Simulation summary

- C transport along the Σ11 (332)/[1-10] symmetric tilt grain boundary in face-centred cubic Cu: PBEsol (remark: the same calculation in r2SCAN missed its lab check) segregation energy from its most stable site in bulk Cu (negative if bound) -0.96 eV